DFT results

Within r2SCAN+rVV10, a (001)-oriented anatase TiO2/SiO2 superlattice (sublayers of 2 and 2 cation planes, respectively, stress-free P21/m structure) (remark: not checked against measurements) is found to have an effective CN of Ti atoms of 5.7, a maximum titanium offset with respect to its site in the ideal structure of 0.28 Å and a maximum oxygen offset with respect to its site in the ideal structure of 0.52 Å.

Within r2SCAN+rVV10, SrTiO3 perovskite with 2 N on O sites and 1 oxygen vacancy per 8 f.u. (lowest-energy configuration found, zero stress, space group Pm) (remark: not checked against measurements) is found to have an effective CN of Ti atoms of 5.6, a maximum titanium offset with respect to its site in the ideal structure of 0.17 Å, a maximum oxygen offset with respect to its site in the ideal structure of 0.33 Å and a maximum nitrogen offset with respect to its site in the ideal structure of 0.18 Å.

Within r2SCAN+rVV10, perovskite-type CaTiO3 ((001)-oriented film under +1% biaxial strain, space group P1) (remark: not checked against measurements) is found to have an effective CN of Ti atoms of 5.9, a maximum titanium offset with respect to its site in the ideal structure of 0.08 Å and a maximum oxygen offset with respect to its site in the ideal structure of 0.45 Å.

tetragonal (P42/nmc) Hf0.5Zr0.5O2 with Ti on 6.25% of the cation sites (clamped to the polar phase's (001) plane at -3% biaxial strain, in its own lowest orientation, one quasi-random Hf15Zr15Ti2O64 cell) was studied in r2SCAN+rVV10 (remark: the tetragonal cell is distorted, and is tetragonal only on average), where its average effective coordination number of Ti equals 4.4, its d_mean(Ti), bond length equals 1.878 Å, its average effective coordination number of Hf equals 6.3, its d_mean(Hf), bond length equals 2.103 Å, its average effective coordination number of Zr equals 6.5 and its d_mean(Zr), bond length equals 2.129 Å.